crystal  space group  system  functional  result
BaCa3Ge8  R32  -4.5% uniaxial strain along [0001]  PET-MAD-S 1.6 (machine-learned potential)  energy difference ΔE with respect to the unstrained lattice 11.08 meV atom⁻¹; σ (uniaxial, tension positive) -3.382 GPa
Bi2O2Te  I4/mmm  (110) biaxial strain, ε = -1.6%  r²SCAN  energy difference ΔE with respect to the unstrained lattice 5.246 meV atom⁻¹; average in-plane stress (tensile positive) -2.672 GPa